Calculated properties

When a Ga atom (bonded to 5 O; to 4 O without the defect; 3.47 Å from the defect) at an O vacancy holding one H (charge -1; as H on metal; the missing O was bonded to 1 Ga and 2 Zn; nearest metals Zn at 1.3 Å, Zn at 1.6 Å, Ga at 1.7 Å, In at 3.1 Å and Zn at 3.5 Å) in low-density a-InGaZnO4 model with ρ = 5.24 g·cm⁻³ is calculated with HSE06 on r²SCAN geometries (remark: such values missed their lab check; a learned potential made the glass; metals trap two of the electrons, and in HSE06 such forms are almost never as stable as charge +1), the ⁷¹Ga NMR quadrupolar coupling parameter C_Q is -20.5 MHz.